Calculated properties

Task: estimate the rigid-ion Morse (force field) result for Sr$_{2}$ZnO$_{3}$(001) surface (C2/c, monoclinic) (17.7 Å film).
Answer: E$_{surf}$ 1.0 J m-2

Task: estimate the LDA result for $\mathrm{Ca_{Bi}}$ in dreyerite (BiVO$_{4}$) (1 in 6) (remark: doubtful: it includes the strain energy of another functional's geometry).
Answer: substitution energy -3.2 eV